DFT results

When gaseous InF3(PMe3) (name: trifluoro(trimethylphosphine)indium) is calculated with ωB97M-V//ωB97X-D3(BJ), the P 3p contribution to the hole orbital after ionisation without geometry relaxation is 42 %, the F 2p contribution to the hole orbital after ionisation without geometry relaxation is 27 %, the C 2p contribution to the hole orbital after ionisation without geometry relaxation is 9 %, the H 1s contribution to the hole orbital after ionisation without geometry relaxation is 8 %, the P 3s contribution to the hole orbital after ionisation without geometry relaxation is 5 % and the r.m.s. radius of the orbital that loses an electron on vertical ionisation is 2.2 angstrom.
We ran ωB97M-V//ωB97X-D3(BJ) on gaseous PI2 (name: phosphorus diiodide) and found that its P 3p contribution to the hole orbital after ionisation without geometry relaxation is 64 %, its I 5p contribution to the hole orbital after ionisation without geometry relaxation is 35 % and its r.m.s. radius of the orbital that loses an electron on vertical ionisation is 2.0 angstrom.
When gaseous P(O)H2 (name: dihydridooxophosphorus) is calculated with ωB97M-V//ωB97X-D3(BJ), the P 3p contribution to the hole orbital after ionisation without geometry relaxation is 44 %, the O 2p contribution to the hole orbital after ionisation without geometry relaxation is 34 %, the P 3s contribution to the hole orbital after ionisation without geometry relaxation is 9 %, the H 1s contribution to the hole orbital after ionisation without geometry relaxation is 9 %, the share of the vertical-ionization hole orbital not accounted for by the isolated atoms' occupied shells is 4 % and the r.m.s. radius of the orbital that loses an electron on vertical ionisation is 1.5 angstrom.
When gaseous PS (name: phosphorus monosulfide) is calculated with ωB97M-V//ωB97X-D3(BJ), the P 3p contribution to the hole orbital after ionisation without geometry relaxation is 64 %, the S 3p contribution to the hole orbital after ionisation without geometry relaxation is 35 % and the r.m.s. radius of the orbital that loses an electron on vertical ionisation is 1.7 angstrom.
We ran ωB97M-V//ωB97X-D3(BJ) on gaseous PH2(OSiMe3) (name: (trimethylsiloxy)phosphine) and found that its P 3p contribution to the hole orbital after ionisation without geometry relaxation is 54 %, its O 2p contribution to the hole orbital after ionisation without geometry relaxation is 16 %, its P 3s contribution to the hole orbital after ionisation without geometry relaxation is 14 %, its H 1s contribution to the hole orbital after ionisation without geometry relaxation is 11 % and its r.m.s. radius of the orbital that loses an electron on vertical ionisation is 1.6 angstrom.